Computed values

Formula & Case & Functional & Remark & Reaction energy of the ligand uptake step [eV] \\
\hline
a-HfO₂ with 6.7 F/nm² & reaction Hf* + F* + HNMe2(g) → Hf(NMe2)* + HF(g) at a top Hf atom (originally bonded to 5 F and 1 O), 1.19 nm² cell & rev-vdW-DF2//r²SCAN+rVV10 & not checked against measurements; one patch of a glass that a learned potential made; the surface is metastable, as it has a lower form & 0.76 \\